orthorhombic disilicon dinitride oxide (Si2N2O) (#36) (sinoite, c < b < a, (001) plane sheared along [010], other stress components allowed to relax) was studied in r²SCAN, where its bond distance r_Si–N (bond with the largest elongation, shear strain 24.5%) equals 1.773 Å.